Calculated properties

r2SCAN meta-GGA predicts that a regular Ge-Ge bond with added NH near the interface of nitrided GeO2 on Ge(001) (1.1 Å from interface 2 on the Ge side) (remark: one site in one model; one charge is only metastable; a lower structure may be missing; the defect moves or rebonds away from this site; its rebonding leaves an atom further out short of a bond; the same calculation in HSE06 missed its lab check) has a transition level above valence band of Ge (+2/0) of -0.54 eV.
HSE06 hybrid DFT predicts that an O-vacancy–2H complex near the interface of an Al2O3 overlayer on Ge(001) (depth 0.4 Å into a-Al2O3 above interface 1, the upper Ge(001) face) (remark: one site in one model; a metastable level; includes a wider rearrangement of the stack; its rebonding leaves an atom further out short of a bond; this method missed its lab check) has a transition level above valence band of Ge (+2/+1) of 0.15 eV.